With DFT (PBE), we obtain for the (001) tetragonal FeGa3 surface (P42/mnm) (9.8 Å film) (remark: doubtful) a WF of 4.47 eV.